{"formula": "unsupported 6-cation-layer Hf0.5Zr0.5O2 (010) slab cleaved from the monoclinic P21/c phase", "case": "ordered in alternate Hf and Zr planes, lattice relaxed in the film plane, areas from the initial cut, zero adsorbate coverage", "xc": "one-shot HSE06 on r2SCAN+rVV10 orbitals and geometries", "remark": "not checked against measurements", "surface formation energy (mean of both faces) [J m-2]": 1.30, "ΔE_tot w.r.t. the bulk P21/c phase [meV per cation]": 360.7}